Calculated properties

Task: estimate the r2SCAN result for an O atom (bonded to 2 In and 1 Zn; 2.95 Å from the defect) at an O vacancy holding one H (charge +1; as H on metal; the missing O was bonded to 3 In and 1 Zn; nearest metals In at 1.9 Å, In at 2.2 Å, In at 2.3 Å, Ga at 3.5 Å and Zn at 3.5 Å) in a-InGaZnO (In:Ga:Zn = 2:1:1) (remark: such values missed their lab check; a learned potential made the glass; includes a lasting rearrangement of the glass).
Answer: quadrupole coupling C_Q of ¹⁷O 2.92 MHz and field-gradient asymmetry η 0.64

Task: estimate the r2SCAN with semicore states result for an O atom (bonded to 3 In and 1 Ga at 1.92 to 2.41 Å) in amorphous In-Ga oxide (In:Ga = 3:1) (defect-free, quenched sample 4) (remark: such values missed their lab check; a learned potential made the glass).
Answer: quadrupole coupling C_Q of ¹⁷O -4.01 MHz

Task: estimate the HSE06 on r2SCAN geometries result for an O atom (bonded to 3 In and 1 Zn; 2.86 Å from the defect) at interstitial H (charge -1; as a hydroxyl; nearest metals Zn at 2.4 Å, Zn at 2.6 Å, Ga at 2.7 Å, In at 2.8 Å and In at 2.8 Å) in a-InGaZnO (In:Ga:Zn = 4:2:3) (remark: such values missed their lab check; a learned potential made the glass; metals trap two of the electrons, and in HSE06 such forms are almost never as stable as charge +1).
Answer: quadrupole coupling C_Q of ¹⁷O 2.49 MHz

Q: What does LAK on r2SCAN geometries give for an O atom (neighbours Ga at 1.81 Å (which has 3 O), Ga at 1.91 Å (4 O), In at 2.22 Å (5 O); 3.14 Å from the defect) at an O vacancy (charge +2; the missing O was bonded to 1 In and 1 Ga; nearest metals In at 2.4 Å, Ga at 2.5 Å, In at 3.0 Å, Ga at 3.3 Å and Zn at 3.3 Å) in amorphous InGaZnO4 of low density (4.75 g/cm³) (remark: such values missed their lab check; a learned potential made the glass; includes a lasting rearrangement of the glass)?
A: The quadrupole coupling C_Q of ¹⁷O is 4.62 MHz and the field-gradient asymmetry η is 0.52.

Q: What does LAK on r2SCAN geometries give for an O atom (bonded to 1 Ga and 2 Zn; 3.47 Å from the defect) at an O vacancy (charge 0; the missing O was bonded to 1 In and 3 Zn; nearest metals In at 1.5 Å, Zn at 1.8 Å, Zn at 1.9 Å, Zn at 2.6 Å and Zn at 3.0 Å) in a-InGaZnO (In:Ga:Zn = 5:1:6) (remark: such values missed their lab check; a learned potential made the glass)?
A: The quadrupole coupling C_Q of ¹⁷O is -3.01 MHz.

Q: What does HSE06 on r2SCAN geometries give for an O atom (bonded to 2 In and 1 Zn; 3.23 Å from the defect) at interstitial H (charge +1; as a hydroxyl; nearest metals Zn at 2.3 Å, Zn at 2.3 Å, Zn at 2.5 Å, In at 2.6 Å and In at 2.7 Å) in a-InGaZnO (In:Ga:Zn = 3:1:2) (remark: such values missed their lab check; a learned potential made the glass)?
A: The quadrupole coupling C_Q of ¹⁷O is 4.88 MHz.

Task: estimate the LAK on r2SCAN geometries result for an O atom (bonded to 2 In, 1 Ga and 1 Zn; to 1 In, 1 Ga and 1 Zn without the defect; 2.41 Å from the defect) at interstitial H (charge -1; as a hydroxyl; nearest metals Zn at 2.2 Å, In at 2.5 Å, In at 2.6 Å, Ga at 2.7 Å and Zn at 2.7 Å) in a-InGaZnO (In:Ga:Zn = 2:2:1) (remark: such values missed their lab check; a learned potential made the glass; metals trap two of the electrons, and in HSE06 such forms are almost never as stable as charge +1; includes a lasting rearrangement of the glass).
Answer: quadrupole coupling C_Q of ¹⁷O 2.66 MHz

Q: What does HSE06 on r2SCAN geometries give for an O atom (bonded to 3 In and 1 Zn; 3.09 Å from the defect) at an O vacancy holding two H (charge 0; as two H on metals; the missing O was bonded to 3 In and 1 Zn; nearest metals In at 2.0 Å, In at 2.5 Å, Zn at 2.5 Å, In at 2.7 Å and In at 2.8 Å) in amorphous In-Ga-Zn oxide (In:Ga:Zn = 5:1:3) (remark: such values missed their lab check; a learned potential made the glass; includes a lasting rearrangement of the glass)?
A: The quadrupole coupling C_Q of ¹⁷O is 1.16 MHz.

Task: estimate the HSE06 on r2SCAN geometries result for an O atom (bonded to 1 In and 2 Ga; 2.90 Å from the defect) at interstitial H (charge +1; as a hydroxyl; nearest metals Ga at 2.3 Å, Zn at 2.4 Å, Ga at 2.5 Å, Zn at 2.7 Å and Ga at 2.9 Å) in a-InGaZnO (In:Ga:Zn = 1:2:1) (remark: such values missed their lab check; a learned potential made the glass).
Answer: quadrupole coupling C_Q of ¹⁷O 4.76 MHz

Q: What does LAK on r2SCAN geometries give for an O atom (bonded to 1 In and 2 Ga; 3.77 Å from the defect) at interstitial H (charge +1; as a hydroxyl; nearest metals Ga at 2.4 Å, Ga at 2.5 Å, In at 2.6 Å, In at 2.9 Å and In at 3.1 Å) in a-InGaO (In:Ga = 1:2) (remark: such values missed their lab check; a learned potential made the glass)?
A: The quadrupole coupling C_Q of ¹⁷O is 6.11 MHz.

Task: estimate the r2SCAN with semicore states result for an O atom (bonded to 4 Ga at 1.93 to 2.17 Å) in a-Ga2O3 (defect-free quenched configuration #3) (remark: such values missed their lab check; a learned potential made the glass).
Answer: quadrupole coupling C_Q of ¹⁷O 3.41 MHz

Q: What does HSE06 on r2SCAN geometries give for an O atom (bonded to 1 In and 2 Ga; 3.06 Å from the defect) at an O vacancy holding one H (charge +1; as H on metal; the missing O was bonded to 3 Ga; nearest metals Ga at 1.8 Å, Ga at 2.0 Å, Ga at 2.2 Å, Ga at 3.1 Å and Zn at 3.1 Å) in a-InGaZnO (In:Ga:Zn = 1:4:1) (remark: such values missed their lab check; a learned potential made the glass)?
A: The quadrupole coupling C_Q of ¹⁷O is 5.68 MHz.